| crystal | space group | case | method | remark | result |
|---|---|---|---|---|---|
| VMo4GeSi2 | I4/mcm, no. 140 | - | DFT-PBEsol | - | DOS near E_F (about ±0.4 eV) 0.595 states/eV per atom; polycrystalline shear modulus in the Voigt-Reuss-Hill approximation 123.2 GPa; isotropic Young's modulus in the Voigt–Reuss–Hill (VRH) scheme 315.6 GPa; C11 414.9 GPa; C12 175.6 GPa; C13 145.9 GPa |
| Al5PSb4 | Imm2, no. 44 | neutral Sb antisite on the Al site (next to 2 P and 2 Sb), vs. pure elements, 70 atoms/cell | DFT-r2SCAN | - | defect formation enthalpy ΔH_f 1.54 eV |
| CaCuF6 | R-3, no. 148 | neutral missing Cu atom, 32-atom supercell | DFT-HSE06 | - | DOS near E_F (about ±0.4 eV) 0.001 states/eV per atom; net μ_spin per cell 1 μ_B; maximum site-projected spin moment 0.661 μ_B |
| inverse Heusler Fe2CoAl (110) | - | thickness t = 9.9 Å | HISS | doubtful: the cells may be in different spin or electronic states, so their differences needn't come from the stated change | DOS near E_F (about ±0.2 eV) 0.168 states/eV per atom; spin polarization P close to the Fermi level 67.53 %; maximum site-projected spin moment 3.190 μ_B |
| RuRhNi2 | I-4m2 | (100) surface, 3.6 Å film | HSE12s | doubtful: it includes the strain energy of another functional's geometry | surface energy 2.57 J/m2 |
| ScRu6P4 | P-6m2, no. 187 | neutral missing P atom (9-fold site), 33-atom supercell | r2SCAN+SOC | - | DOS near E_F (about ±0.4 eV) 0.616 states/eV per atom |
| AlIn2GaTeSeS2 | Pm, no. 6 | - | PET-OMAD-S+D3(BJ) (machine-learned potential) | - | polycrystalline shear modulus in the Voigt-Reuss-Hill approximation 20.24 GPa; isotropic Young's modulus in the Voigt–Reuss–Hill (VRH) scheme 52.17 GPa; highest zone-center phonon frequency of the computed cell 378.6 cm⁻¹; Hill-averaged Poisson ratio 0.289; isotropic aggregate V_P 3.499 km s⁻¹; polycrystalline transverse sound velocity 1.906 km s⁻¹ |
| MgLaSn | P6_3/mmc, no. 194 | Al dopant on a Sn site, 1 in every 12 substituted | DFT-r2SCAN | - | DOS near E_F (about ±0.4 eV) 0.311 states/eV per atom |
| Li2NiO6I | R3, no. 146 | Pt dopant on a Ni site, 1 in every 4 substituted | r2SCAN+rVV10 | doubtful: it includes the strain energy of another functional's geometry | substitutional energy -0.43 eV |
| SiO2 | I-42d | Fe substituting for Si, 12.5% Fe | DFT-PBEsol | - | net μ_spin per cell 4 μ_B; maximum site-projected spin moment 2.872 μ_B |
| Co2AsO4Cl | P2_1/m, no. 11 | Ge dopant on an As site, 1 in every 4 substituted | r2SCAN+rVV10 | - | substitutional energy -0.33 eV |
| Cd2SSe | Pmm2, no. 25 | neutral missing S atom (site 2 of 2), vs. pure elements, 24 atoms/cell | DFT-HSE06 | doubtful: it includes the strain energy of another functional's geometry | defect formation enthalpy ΔH_f 2.98 eV |